With r2SCAN-D4//ωB97X-D3(BJ), we obtain for gaseous TaF5(NMe3) (name: pentafluoro(trimethylamine)tantalum) (remark: not checked against measurements) an ionisation energy (vertical) of 10.89 eV, an adiabatic ionization potential (cation consists of loosely bound fragments) of 8.55 eV, an EA (adiabatic) of 0.22 eV and a vertical detachment energy of the anion of 0.93 eV.
Calculations on fluorine on the arsenic site in AlAs (neutral, F relaxed off the site, like an interstitial beside a vacancy, 1e20 defects/cm³) with PBEsol (partly with r2SCAN force constants) + T-matrix and Boltzmann transport (remark: the same calculation in r2SCAN missed its lab check) yield a phonon heat conductivity at a temperature of 200 K of 32.1 W m-1 K-1, a phonon heat conductivity at a temperature of 400 K of 19.6 W m-1 K-1 and a phonon heat conductivity at a temperature of 600 K of 14.4 W m-1 K-1.
Calculations on a substrate-free alpha-Al₂O₃ film (R-3c corundum) with (0001) orientation and 8 layers of cations (indexed on a 4.8 × 4.8 × 13.0 Å cell, with 1 NH3 taken up on each face per 20 Å² cell) with one-shot HSE06 on r2SCAN+rVV10 orbitals and geometries (remark: not checked against measurements; sensitive to the arrangement of H; the k-mesh can miss a band edge) yield an electron affinity E_vac − E_C (bulk E_C, avg. of both faces) of -4.47 eV.
Calculations on an extra Al atom in amorphous sp²-bonded BN (Fermi level at mid-gap) with r2SCAN+rVV10 on r2SCAN geometries (remark: not checked against measurements; the glass is a bond-switching model) yield a lowest-energy charge state of 1 e.
Calculations on a defect pair of arsenic on the silicon site and an interstitial hydrogen atom in 4H-CSi (P6₃mc) (4H polytype, charge +1, spin 1/2, on the quasi-cubic site of Si, about Cs symmetry, nucleus: Si with 4 C at 1.87 to 1.88 Å and 1 H at 2.10 Å, 3.23 Å from the atom with the most spin, mean of 2 alike) with DD-PBE0 on HSE06 geometries (remark: this charge is never the stable one) yield a Voronoi atomic spin population ρ of 0.010 electrons.
Calculations on dissociation of adsorbed SiHF₂ into SiHF* and F* on Si-terminated NiSi₂(111) with r2SCAN+rVV10//rev-vdW-DF2 (remark: the same calculation in rev-vdW-DF2 missed its lab check) yield an E_a from the adsorbed reactant of 0.98 eV.
Calculations on the neon–hafnium neutral-atom pair in isolation (lowest electronic state found, spin-unrestricted) with scalar-relativistic r2SCAN yield an expectation value of the total spin-squared operator S² at r = 3.25 Å of 2.02.
Calculations on the 13 O atoms (those within 4 Å of the defect) at an O vacancy (charge 0; the missing O was bonded to 1 In, 1 Ga and 2 Zn; nearest metals Zn at 1.8 Å, Ga at 1.9 Å, In at 2.0 Å, Zn at 2.5 Å and Zn at 3.7 Å) in InGaZnO₄ quenched into the amorphous state at 270 K ps⁻¹ with r²SCAN (remark: not checked against measurements; a learned potential made the glass) yield a mean initial-state O 1s core-level shift (CLS) in binding energy vs. the same atoms without the defect of 0.06 eV.
Calculations on off-center Cl on Al's site in Al₃Ta (I4/mmm) (the 4d Al site, D022 structure) with r²SCAN yield a defect relaxation volume (256-site supercell) of 9.4 Å3, a nearest defect atom–Ta distance of 2.49 angstrom, an off-centre displacement of the Cl defect atom from its site of 0.75 angstrom and a Bader net charge of the chlorine atom forming the defect of -1.08 e.
Calculations on GeLuRu (Pnma) (r2SCAN structure, axes b < a < c) with LAK yield a resistivity–mean free path product for transport along a, constant-λ approximation of 27.4 ×10⁻¹⁶ Ω m², a ρ₀λ product along b (constant mean free path approximation) of 10.3 ×10⁻¹⁶ Ω m², a (ρ₀λ)_c, constant mean free path of 14.5 ×10⁻¹⁶ Ω m² and a ρλ product (constant mean free path, from the direction-averaged conductivity) of 14.8 ×10⁻¹⁶ Ω m².
With rev-vdW-DF2, we obtain for the reaction HCOOH* → CHOH* + O* on Mo(110) precovered with 2.3 (Cp) per nm² (1.75 nm² cell) (remark: not checked against measurements) a reaction energy at infinite separation of the adsorbed species of -1.29 eV.
With binary-encounter-Bethe (BEB) theory on Hartree-Fock orbitals with an ωB97M-V threshold, we obtain for gaseous Co(NMe2)2 (name: bis(dimethylamido)cobalt) (remark: not checked against measurements; its ionization threshold is unsure; Hartree-Fock's electronic state may differ from DFT's) a total electron impact ionisation cross-section at 50 eV of 17.3 Å², a total electron impact ionisation cross-section at 70 eV of 18.6 Å², a total electron impact ionisation cross-section at 100 eV of 18.3 Å², a total electron impact ionisation cross-section at 200 eV of 15.1 Å², a total electron impact ionisation cross-section at 500 eV of 9.16 Å² and a total electron impact ionisation cross-section at 1000 eV of 5.65 Å².
With PBEsol + Boltzmann transport, we obtain for palladosilicide (Pd₂Si) (remark: the same calculation in r2SCAN missed its lab check) a phonon-limited electrical resistivity along a at 295 K of 22.6 μΩ-cm, a phonon-limited electrical resistivity along c at 295 K of 16.4 μΩ-cm and a direction-averaged phonon-limited resistivity at 295 K of 20.1 μΩ-cm.
Calculations on the gas-phase reaction TaF4(NMe2) → TaF3(NMe2) + F with PBE0-D3(BJ) yield a bond dissociation energy at 298 K (as an enthalpy) of 570.2 kJ/mol and an entropy of reaction at 298 K and 1 bar of 144 J/(mol K).
Calculations on the reaction O-H* + Hf(NMe2)4 → O-Hf(NMe2)3* + HNMe2 (Hf(NMe2)4 = tetrakis(dimethylamido)hafnium) at a full inhibitor layer of acetic acid (bound by AcOH + OH* → C2H3O2* + H2O; 4.1 per nm²), less one molecule per cell, on a-TiO₂ slab with 4.1 surface OH per nm² (1.46 nm² cell, gas at 10 Pa) with transition-state theory on optB88-vdW//r2SCAN+rVV10 (remark: not checked against measurements; from a constrained structure, not a true saddle; one patch of a glass that a learned potential made; with estimated vibrations) yield a base-10 logarithm of the reverse rate coefficient in s⁻¹ at 250 °C of 2.7 and a lg of the reactive collision probability at the surface at 250 °C of 0.0.
With r2SCAN+rVV10, we obtain for HCl-adsorbed Si(100) (θ = 6.8 HCl/nm², clean starting surface: p(2×2), buckled dimers) (1.18 nm² cell) (remark: a rebuilt layer, which a real surface needn't reach; this method missed its lab check on level shifts) a vacuum level offset between the modified and unmodified surfaces (modified minus unmodified), referenced to the bulk-like region of the slab of 0.37 eV.